dissociation of MoCl₅(NH₂) into MoCl₄(NH₂) and Cl in the gas phase; PBE0-D3(BJ)//ωB97X-D3(BJ) (remark: not checked against measurements); D_0 1.12 eV
clean copper (111) surface, HfI4 adsorbed on a full inhibitor layer of butanethiol (bound by BuSH → C4H9S* + ½ H2; 6.1 per nm²), 1.48 nm² supercell; r²SCAN+rVV10 (remark: not checked against measurements); E_ads of the molecule (negative = bound) -0.39 eV